Calculated properties

Task: estimate the DFT (PBEsol) result for orthorhombic MgCuAl2 in Cmcm, no. 63 (wavelength: 532, thickness: 10).
Answer: chroma in the L*a*b* color space 6, solar absorptance of a flat surface 28 %, T_vis (daylight, 10 nm thick film) 10 %, bandwidth of hyperbolic dispersion 0.00 eV and reflectivity difference ΔR between polarisations at λ = 532 nm 11 points

Q: What does r2SCAN meta-GGA give for tetragonal Ba5O4(O2) in I4mm, no. 107?
A: The d_h is 15.7 pC/N, the minimum principal strain per unit electric field along the polar axis is -10.6 pC/N, the highest piezoelectric charge constant in shear is 36.9 pC/N and the maximum thickness-shear mode (TSM) coupling k² is 14.0 %.

Task: estimate the r2SCAN meta-GGA result for tetragonal Li2MgTiO4 in I-4, no. 82.
Answer: maximum thickness-extensional electromechanical coupling k_t² 1.7 %, piezoelectric charge coefficient d_33 along the direction of its maximum 3.5 pC/N, maximum longitudinal piezoelectric stress coefficient 0.41 C/m², maximum effective transverse piezoelectric coefficient e31,f 0.36 C/m², maximum longitudinal piezoelectric voltage coefficient 57.7 mV m/N and (e31,f²/ε)_max 2.2 GPa

Q: What does r2SCAN meta-GGA give for trigonal Cs2LiYCl6 in P-3m1, no. 164?
A: The high-frequency dielectric constant is 2.76.

Task: estimate the r2SCAN+rVV10 result for orthorhombic Rb3AuSn4 in Imm2, no. 44.
Answer: total magnetic moment per atom 0.0 μ_B/atom

Task: estimate the r2SCAN meta-GGA result for cubic NaLiBa2F6 in Fm-3m, no. 225.
Answer: E_f -3.7 eV atom⁻¹

Task: estimate the a calculation of effective masses (r2SCAN on HSE06's structure, without spin-orbit coupling) result for HgAs2O6 in P-31m.
Answer: m_h* along the lightest direction 0.73 mₑ, m_h* along the heaviest direction 1.34 mₑ, energy separation between the highest and second-highest valence bands at the VBM k-point 0.04 eV, minimum energy separation to the next conduction band for states near the CBM 4.12 eV and smallest energy separation to the next band among states near the valence band maximum 0.00 eV

Task: estimate the HSE06 with spin-orbit coupling result for CdIBr in Pmn21.
Answer: α_R (CBM, HSE06) 0.38 eV Å, HSE06 single-axis weight of the spin polarisation at the bottom of the conduction band 55 %, overall weight of one spin axis in the CB-edge spin texture with the HSE06 hybrid functional 55 %, HSE06 VBM valley splitting 0.000 meV and E_g^dir − E_g (HSE06+SOC) 0.03 eV

Q: What does r2SCAN meta-GGA give for LuY(BO3)2 in R-3?
A: The total magnetic moment per atom is 0.0 μ_B/atom.

Task: estimate the r2SCAN+rVV10 result for Cd9Te8Cl2 in C2.
Answer: total magnetic moment per atom 0.0 μ_B/atom

Q: What does r2SCAN meta-GGA give for tetragonal SrGa2Al2 in I4/mmm, no. 139?
A: The solar absorptance of a flat surface is 42 %, the −ε′/ε″ (633 nm) is 0.00, the reflectance at 633 nm is 53 % and the T_vis (daylight, 10 nm thick film) is 13 %.

Q: What does r2SCAN meta-GGA give for wurtsalt ZnZrN2?
A: The m_h* along the heaviest direction is 1.61 mₑ, the energy separation between the highest and second-highest valence bands at the VBM k-point is 0.00 eV, the minimum energy separation to the next conduction band for states near the CBM is 1.56 eV, the smallest energy separation to the next band among states near the valence band maximum is 0.00 eV, the energy separation between the CBM and the opposite-spin conduction band edge is 0.00 eV and the abs(E_v↑ − E_v↓) is 0.00 eV.